Crystal  Space group  System  Functional  Remark  Result
Li2W2O7 (lithium ditungstate)  P-1  point defect S_O, site multiplicity 2, Wyckoff letter i, coordinates 0.08, 0.71, 0.87  DFT-HSE06  further charges may be stable  E(+4/+2) - E_VBM 1.92 eV; E_CBM - E(+4/+2) 3.19 eV; E(+2/0) - E_VBM 1.93 eV; E_CBM - E(+2/0) 3.18 eV
low quartz (silica)  -  nearest-neighbor Ga_Si–Zr_Si pair  PBE0  the host may rearrange around Ga_Si–Zr_Si(+1)  E(+1/0) - E_VBM 0.69 eV
Sr2Sn  Pnma  point defect Y_Sr, 4c site (0.15, 0.25, 0.57)  r2SCAN with HSE06 band edges  -  E(+1/0) - E_VBM 0.58 eV; E_CBM - E(+1/0) 0.01 eV
InGaZnO4  P2/m  Al on Ga's site next to a vacancy of Ga, an ordered alloy  PBE0  Al_Ga–v_Ga can rearrange into a lower defect  E(−2/−3) - E_VBM 2.05 eV
ordered In0.75Ga0.25P  P-43m  point defect Eu_In  DFT-HSE06  -  E(0/−1) - E_VBM 0.68 eV; E_CBM - E(0/−1) 0.89 eV
wurtzite GaN  P63mc  Fe on Ga's site next to Si on Ga's site  DFT-r2SCAN  -  E(+1/0) - E_VBM 1.95 eV
SbO(AsO4)  P212121  Sb on As's site  DD-RSH-CAM  -  E(+1/0) - E_VBM 2.44 eV; E_CBM - E(+1/0) 3.86 eV
baddeleyite-type hafnium oxide  -  nearest-neighbor Lu_Hf–N_O pair  DFT-r2SCAN  the host may rearrange around Lu_Hf–N_O(+2); the host may rearrange around Lu_Hf–N_O(+1)  E(+2/+1) - E_VBM 0.76 eV